Within r2SCAN+D3(BJ), monoclinic CuTeSeCl (#14) is found to have a V/N of 25 Å^3/atom.

monoclinic Ca4Ir2Rh2AlGa (#5) was studied in DFT-PBEsol, where its V/N equals 20 Å^3/atom.

Within rVV10, monoclinic PdZrMoSe6 (#8) is found to have a V/N of 23 Å^3/atom.

Within PET-MAD-S 1.6 (machine-learned potential), tetragonal Au3Mg2Cu2 (#107) is found to have a V/N of 16 Å^3/atom.

trigonal cesium hexafluorostannate(IV) (Cs2SnF6) (#164) was studied in DFT (LDA), where its V/N equals 17 Å^3/atom.

cubic ScPtAgIn (#216) was studied in DFT (r2SCAN), where its V/N equals 18 Å^3/atom.

Within SCAN+rVV10, tetragonal LiAgHgBr4 (#82) is found to have a V/N of 29 Å^3/atom.

Within r2SCAN+D3(BJ), cubic PdIn2 (#225) is found to have a V/N of 21 Å^3/atom.